Crystal, Symmetry, Theory, Hole effective mass m_h* harmonically averaged over directions [m₀]
Ba2TiOS3, Immm, optB88-vdW, 0.594